Calculated properties

CsRb2SiF7(110) surface (space group P4/mbm, tetragonal), terminated by half a plane of Cs2F2 over Rb, from the bulk band edges by DFT-HSE06 → ionization potential 6.85 eV